Computed values

| Compound | Symmetry | Case | Theory | Remark | Result |
|---|---|---|---|---|---|
| In$_2$Al$_2$AsSb$_3$ | Pmm2 | - | PET-OMAD-S (machine-learned potential) | - | elastic Debye temperature 232.8 K |
| Sc$_3$In$_3$BN$_7$ | R3m | - | r2SCAN | doubtful | hole mass (harmonic mean over directions) 1.557 m_e |
| Hf$_2$Ti$_2$Al$_3$ | P6/mmm | - | PBEsol | - | formation energy -0.29 eV/atom |
| TiMoS$_2$Te$_2$ | P3m1 | - | r2SCAN+D3(BJ) | - | lowest optical phonon at the zone centre (negative if imaginary) 24.74 cm⁻¹ |
| Bi2Cd2KNa | P4mm | fixed KNaMg2Bi2 cell | PBEsol | - | lowest optical phonon at the zone centre (negative if imaginary) 13.33 cm⁻¹ |
| Hf$_2$MoN$_3$ | Immm | - | PBEsol+DMFT | - | largest lasting moment of a d shell in the paramagnet 0.215 μB; largest instantaneous moment of a d shell 1.618 μB; mass enhancement of the quasiparticles 1.175 |
| Heusler Ni$_2$MgSb | - | - | SCAN | - | density of states within about 0.2 eV of the Fermi level 0.394 states/eV per atom; mean Fermi velocity 6.606 10⁵ m/s |
| TiAuZnGa | Pmmm | - | vdW-DF | without LO-TO splitting | highest zone-center phonon 233 cm-1 |
| KRbLaYTe4 | P2/m | -1.6% biaxial strain in the (001) plane | r2SCAN | - | volume 38.0 Å³/atom |
| Hf$_2$Zr$_2$CN$_3$ | P4mm | - | r2SCAN | - | lattice constant a 3.245 Å; lattice constant c 9.181 Å; density 10.20 g/cm³; mean distance to the nearest neighbour 2.253 Å |
| La$_2$PdCu | Fm-3m | - | PBEsol | - | density of states within about 0.2 eV of the Fermi level 1.003 states/eV per atom |
| Ag3Au3Zn4 | C2/m | - | SG4 | - | density of states within about 0.4 eV of the Fermi level 0.254 states/eV per atom; energy of mixing from Au3Zn2 and Ag3Zn2 in the Immm structure -29.72 meV/atom |
| Zr6C2N | P-31m | - | MACE-MPA-0 (machine-learned potential) | - | bulk modulus 127 GPa |
| FeRu$_3$Ga$_{12}$ | Amm2 | - | PET-MAD-S 1.6 (machine-learned potential) | - | volume 17.1 Å³/atom |
| Sr$_2$ScAlO$_6$ | Fm-3m | - | MACE-MPA-0 (machine-learned potential) | - | lowest optical phonon at the zone centre (negative if imaginary) 12.82 cm⁻¹ |
| vanadium diantimonide (VSb$_2$) | I4/mcm | - | SG4 | - | density of states within about 0.2 eV of the Fermi level 0.815 states/eV per atom |
| chalcostibite copper antimony disulfide | - | +2.4% uniaxial strain along [100] | PET-OMat-S (machine-learned potential) | - | energy relative to the unstrained cell 2.995 meV/atom; uniaxial stress, positive in tension 1.893 GPa |
| HfNb$_2$Mo$_3$ | Amm2 | on the lattice of TiNb2Mo3 | r2SCAN+SOC | - | density of states within about 0.2 eV of the Fermi level 0.844 states/eV per atom |
| Al2CO | R-3m | - | PBEsol | - | volume 9.9 Å³/atom |
| MnRh | Pm-3m | +0.8% biaxial strain in the (110) plane | HSE06 | - | magnetic moment 2.51 μB/atom |
| CaYAgIn | F-43m | - | r2SCAN | - | density of states within about 0.2 eV of the Fermi level 0.488 states/eV per atom; mean Fermi velocity 5.948 10⁵ m/s; Drude plasma energy (mean over directions) 4.452 eV; resistivity times mean free path, ρλ (mean over directions) 15.11 10⁻¹⁶ Ω m² |
| BaV$_2$PdO$_8$ | P-3 | - | vdW-DF2 | - | hole mass (harmonic mean over directions) 2.586 m_e; shear modulus (Hill average) 28.68 GPa; Young's modulus (Hill average) 69.80 GPa; elastic constant C11 69.83 GPa; elastic constant C12 15.48 GPa |
| stannite BeCu$_2$SnSe$_4$ | - | - | r2SCAN | - | lowest optical phonon at the zone centre (negative if imaginary) 66.68 cm⁻¹; lattice thermal conductivity along the c axis at 300 K 6.053 W/(m K) |
| ScHf$_4$Ti | Amm2 | +2.4% biaxial strain in the (100) plane, other dimensions held | r2SCAN | - | mean distance to the nearest neighbour 3.092 Å; shortest distance from Hf to its first shell of neighbours 3.068 Å; longest distance from Hf to its first shell of neighbours 3.330 Å |